| Crystal | Symmetry | Case | Theory | Remark | Result |
|---|---|---|---|---|---|
| non-crystalline HfO2 with 6.7 surface OH groups per square nanometer | - | reaction Ru(tmm)(CO)3 → Ru(tmm)(CO)2* + CO (Ru(tmm)(CO)3 = tricarbonyl(trimethylenemethane)ruthenium) at a full inhibitor layer of butylphosphonic acid (bound by BuPO3H2 + OH* → PC4H10O3* + H2O; 3.3 per nm²), 1.19 nm² of surface per supercell | ωB97M-V//r2SCAN+rVV10 | not checked against measurements; a higher saddle may lie on the way; an unconfirmed saddle; one patch of a glass that a learned potential made | ΔETS (vs. separated reactants) 2.41 eV; activation energy from the adsorbed state 3.05 eV; ΔE‡ shift of the TS level by the inhibitor (inhibited − uninhibited, best site on each) 1.70 eV |
| Si | - | Mn interstitial, charge +2, spin 5/2, about Td symmetry, nucleus: Si with 4 Si at 2.35 to 2.36 Å, 5.96 Å from the atom with the most spin, mean of 12 alike | PBEsol on HSE06 geometries | - | local spin population from Voronoi analysis 0.012 electrons |
| wurtzite Al0.75Sc0.25N with Zr on 6.25% of the cation sites and compensating vacancies on 2.08% of the cation sites | - | stress-free, one quasi-random Al32Sc12Zr3N48 cell, uniform polarization reversal through the layered hexagonal structure | r2SCAN+rVV10 | this method missed its lab check; real films switch at far lower fields | intrinsic switching field from the maximum slope of the energy path, forward 13.5 MV/cm; intrinsic coercive field from the maximum slope of the switching path, backward 12.4 MV/cm |
| CHCHO* dissociation into HCO* and CH* on Mo(111) | - | - | harmonic transition-state theory on r2SCAN+rVV10//rev-vdW-DF2 | the same calculation in rev-vdW-DF2 missed its lab check on barriers | log10(kf/s⁻¹) at 200 °C 6.1; log10(kf/s⁻¹) at 300 °C 7.2; log10(kf/s⁻¹) at 400 °C 8.0; log10 of the backward rate constant in site⁻¹ s⁻¹ at 300 °C and unit coverages 8.8 |
| a-InGaZnO (In:Ga:Zn = 5:1:3) | - | Zn atom (bonded to 4 O; 3.56 Å from the defect) at interstitial H (charge +1; as a hydroxyl; nearest metals Zn at 2.2 Å, Ga at 2.5 Å, In at 2.7 Å, In at 2.7 Å and In at 2.7 Å) | LAK on r2SCAN geometries | such values missed their lab check; a learned potential made the glass; the structure isn't a minimum in HSE06 | nuclear quadrupole coupling constant C_Q of ⁶⁷Zn 17.6 MHz |
| gaseous GaF2I | - | name: difluoroiodogallium | binary-encounter-Bethe (BEB) theory on Hartree-Fock orbitals with an ωB97M-V threshold | not checked against measurements | ⟨σ_ion v⟩ for Maxwellian electrons at kT_e = 2 eV 1.9e-16 m³/s; ⟨σ_ion v⟩ for Maxwellian electrons at kT_e = 3 eV 1.7e-15 m³/s; ⟨σ_ion v⟩ for Maxwellian electrons at kT_e = 5 eV 1.1e-14 m³/s; ⟨σ_ion v⟩ for Maxwellian electrons at kT_e = 10 eV 5.8e-14 m³/s |
| tetragonal TiBaO3 | P4mm | Ni interstitial, growth conditions chosen to minimise the dopant's formation energy, Ni chemical potential 0 eV referenced to the element | r2SCAN with HSE06 band edges + a polaron self-interaction correction | the perfect host is probably unstable at 0 K; a lower state may be missing; not checked against measurements | formation energy E_f of the defect with charge +1 for a Fermi level at the top of the valence band 0.39 eV |
| rutile SnO2 | - | Al on the Sn site, charge 0, spin 1/2, about C2v symmetry, nucleus: Sn with 6 O at 2.06 to 2.11 Å, 4.8 Å from the atom with the most spin | HSE06 | the isotropic part lacks core polarization | a_iso(¹¹⁹Sn) 10.3 MHz; anisotropic part (A∥ − a)/2 of the ¹¹⁹Sn hyperfine interaction 0.41 MHz |